Computed values

GGA-PBEsol run on Pb5S3SeTe (R3m), (11-20) surface, 8.6 Å film finished: mean distance to the nearest neighbour = 2.784 Å, distance between the film's outermost nuclei = 7.021 Å, shortest distance between two atoms = 2.722 Å
GGA-PBE run on vacancy-ordered double perovskite Rb2SnBr6 (Fm-3m), (111) surface, 19.1 Å film finished: mean distance to the nearest neighbour = 2.902 Å, distance between the film's outermost nuclei = 15.79 Å, shortest distance between two atoms = 2.637 Å